Calculated properties

[HISS] an O vacancy with added H and F near the interface of Al2O3 on GaN(0001), 0.8 Å into the amorphous Al2O3 from interface 1, the Ga face, (0001), of GaN against Al2O3 (remark: one site in one model; not checked against measurements): binding energy (positive if bound) w.r.t. free H and F atoms, total charge +1 before and after = 7.47 eV, binding energy (positive if bound) w.r.t. free H and F atoms, total charge 0 before and after = 7.89 eV, binding energy (positive if bound) relative to a free H atom and a free F atom (Fermi level at the CBM of GaN) = 7.89 eV
[HISS] O vacancy with added H and F near the interface of monoclinic HfO2(001) on amorphous SiO2, defect depth 0.7 Å from interface 1, host m-HfO₂ (remark: one site in one model; not checked against measurements): binding energy (positive if bound) w.r.t. free H and F atoms, total charge +2 before and after = 8.52 eV, binding energy (positive if bound) w.r.t. free H and F atoms, total charge +1 before and after = 7.12 eV, binding energy (positive if bound) w.r.t. free H and F atoms, total charge 0 before and after = 9.50 eV, binding energy (positive if bound) relative to a free H atom and a free F atom (Fermi level at the VBM of monoclinic HfO2) = 8.52 eV, binding energy (positive if bound) relative to a free H atom and a free F atom (Fermi level at mid-gap of monoclinic HfO2) = 8.52 eV, binding energy (positive if bound) relative to a free H atom and a free F atom (Fermi level at the CBM of monoclinic HfO2) = 9.50 eV
[HISS] an O vacancy with added H and F near the interface of amorphous SiO2 on amorphous InGaZnO4, 2.2 Å into the amorphous InGaZnO4 from interface 1 (remark: one site in one model; a lower structure may be missing; not checked against measurements): binding energy (positive if bound) w.r.t. free H and F atoms, total charge +2 before and after = 8.11 eV, energy released on binding free H and F atoms, Fermi level at the valence band maximum of amorphous InGaZnO₄ = 8.11 eV, binding energy relative to a free H atom and a free F atom (positive if bound), Fermi level at mid-gap of amorphous InGaZnO₄ = 8.11 eV